formula; case; theory; remark; result
baddeleyite-type HfO2; complex of La replacing Hf and F replacing O (La(Hf)–F(O)), most stable geometry for each charge state; DFT (r2SCAN); "its two charges lie on unlike sites or axes; one charge would lose its carrier to a band; not checked against measurements"; "trap level E_t − E_v (0/+) -0.03 eV; pressure derivative of the (+1/0) level position above the valence-band maximum 9 meV/GPa; d[E_C − ε(+1/0)]/dP -3 meV/GPa"
amorphous Ga2O3; O atom (bonded to 3 Ga at 1.84 to 1.94 Å) (the 2nd highest in coupling of 3 such), defect-free, quenched sample 5; HSE06 on r²SCAN geometries; "such values missed their lab check; a learned potential made the glass"; C_Q (e²qQ/h) of ¹⁷O 4.34 MHz
amorphous In-Ga-O with In:Ga = 1:2; "In atom (neighbours O at 2.07, 2.07, 2.20, 2.28, 2.28 and 2.53 Å; nearest metal In at 3.02 Å), pristine, quenched model 8"; DFT (r2SCAN); "not checked against measurements; a learned potential made the glass"; initial-state In 1s core-level binding energy shift relative to the In average in the defect-free film 0.53 eV
the aqueous cleavage of the Sn-O bond of SnF3-OSn(OH)3 (a cluster model of SnO2) by F⁻; 3 further explicit waters, etchant at 1 mol/L, a path on which the metal first binds the new group; ωB97M-V/C-PCM//B3LYP-D4; "this method missed its lab check; rough, as its top isn't a saddle; the metal has fewer neighbors than in many solids, so may react far more easily than its film; the metal may hold too few waters; ωB97M-V's barriers on metals are below measured ones; forms with a further bridge, which can be much lower, were left out"; "ΔG‡(25 °C, largest rise from reactants or any earlier minimum) 88.6 kJ/mol; common logarithm of the transition-state theory (TST) rate per bond per second in 1 molar etchant at 25 °C -2.7"